Calculated properties

TiAu2Ga (No. 194); r2SCAN+SOC; density of states within about 0.2 eV of the Fermi energy: 0.714 states/eV per atom
2H-Ag; DFT-LDA; density of states within about 0.2 eV of the Fermi energy: 0.285 states/eV per atom; average electron speed at the Fermi level: 12.90 10⁵ m/s
LaTi2Si4 (No. 139), on the lattice of LaTi2Ga4; HISS; density of states within about 0.2 eV of the Fermi energy: 0.292 states/eV per atom
MoAs2 (No. 12), +4.5% shear strain between [001] and [010]; r2SCAN+SOC; density of states within about 0.2 eV of the Fermi energy: 0.316 states/eV per atom
Sc3AlN (No. 65); GGA-PBEsol; density of states within about 0.2 eV of the Fermi energy: 0.552 states/eV per atom; Hill-averaged shear modulus G_H: 74.61 GPa; Young's modulus (Voigt–Reuss–Hill average): 181.3 GPa; VRH Poisson's ratio: 0.215; polycrystalline P-wave velocity: 7.706 km/s; polycrystalline transverse sound velocity: 4.643 km/s [lab value: Sc3AlN (cubic, Pm-3m): Young's modulus = 249 GPa]
SrYPtGa (No. 38); r2SCAN+SOC; density of states within about 0.2 eV of the Fermi energy: 0.670 states/eV per atom; average electron speed at the Fermi level: 3.298 10⁵ m/s
corundum-type V2O3; GGA-PBEsol; density of states within about 0.2 eV of the Fermi energy: 0.304 states/eV per atom; spin polarization near the Fermi level: 23.06 %; highest spin magnetic moment among all atomic sites: 0.868 Bohr magnetons [lab value: ordered moment = 1.2 μB (for V)]
V2Ta (No. 164), on the lattice of V2W; r2SCAN meta-GGA; density of states within about 0.2 eV of the Fermi energy: 1.432 states/eV per atom; average electron speed at the Fermi level: 3.157 10⁵ m/s; directionally averaged bare plasma frequency: 6.570 eV; free-carrier plasma energy in the ab plane: 6.284 eV; Drude ħω_p (c-axis component): 7.108 eV; orientationally averaged ρλ figure of merit: 4.950 10⁻¹⁶ Ω m²
Fe5Sn (No. 164); DFT-LDA; density of states within about 0.2 eV of the Fermi energy: 0.809 states/eV per atom; spin polarization near the Fermi level: -31.05 %; highest spin magnetic moment among all atomic sites: 2.490 Bohr magnetons
Al5P3BiSb (No. 160); r2SCAN+rVV10; density of states within about 0.2 eV of the Fermi energy: 0.052 states/eV per atom
Ti3Ir2NiAl3 (No. 189), +4.5% biaxial strain in the (0001) plane, other dimensions held; BEEF-vdW; density of states within about 0.2 eV of the Fermi energy: 0.511 states/eV per atom; strain energy: 67.29 meV atom⁻¹; mean in-plane stress (negative in compression): 14.58 GPa
SnGe (No. 187), +1.5% uniaxial strain along [0001], other dimensions held; HSE06 hybrid DFT; density of states within about 0.2 eV of the Fermi energy: 0.012 states/eV per atom
SrRhF6 (No. 148), on the lattice of CaRhF6; N12; density of states within about 0.2 eV of the Fermi energy: 0.935 states/eV per atom; spin polarization near the Fermi level: -97.21 %; highest spin magnetic moment among all atomic sites: 0.662 Bohr magnetons
Ta4Mo (No. 166); HSE06 hybrid DFT; density of states within about 0.2 eV of the Fermi energy: 0.813 states/eV per atom
Nb3Co2Cu (No. 164), -1% uniaxial strain along [11-20]; GGA-PBEsol; density of states within about 0.2 eV of the Fermi energy: 0.826 states/eV per atom; strain energy: 0.892 meV atom⁻¹; uniaxial stress (tension positive): -2.094 GPa
VAu (P4/nmm), at 16 GPa; r2SCAN+SOC; density of states within about 0.2 eV of the Fermi energy: 0.585 states/eV per atom; highest spin magnetic moment among all atomic sites: 0.748 Bohr magnetons; magnitude of the largest atomic orbital magnetic moment: 0.006 Bohr magnetons